Sn<sub>3</sub>Mn<sub>2</sub>O<sub>8</sub> [C2/m] | r²SCAN | average volume per atom: 12.9 Å3/atom
Y2InN [Cmcm] | r2SCAN+SOC | average DOS within approximately ±0.2 eV of the Fermi level: 0.674 states/eV per atom
mercury tetraborate [Pmn2<sub>1</sub>], silicon at the boron position (site 2 of 2), 1 out of 16 | r2SCAN+SOC | substitution energy E<sub>sub</sub>: 0.14 eV
Sr<sub>2</sub>MgCd<sub>3</sub>Sb<sub>2</sub>Bi<sub>2</sub> [Cm] | r²SCAN | formation energy per atom: -0.64 eV atom⁻¹
CrNbCN [R3m] | TM | average DOS within approximately ±0.2 eV of the Fermi level: 0.261 states/eV per atom | mean Fermi velocity ⟨v<sub>F</sub>⟩: 4.574 10⁵ m/s | spin polarisation near the Fermi level: -40.30 % | max. atomic spin moment m<sub>s</sub>: 2.110 μ_B
In<sub>2</sub>ZnAg<sub>4</sub> [C2/m] | SG4 | formation energy per atom: 0.00 eV atom⁻¹
MoW<sub>3</sub>Ta<sub>3</sub> [Cm] | HSE06 | average DOS within approximately ±0.4 eV of the Fermi level: 0.532 states/eV per atom
KRbS [Pnma], calcium at the rubidium position, 1 out of 8 | TASK | cell spin magnetic moment: 1 μ_B | max. atomic spin moment m<sub>s</sub>: 0.124 μ_B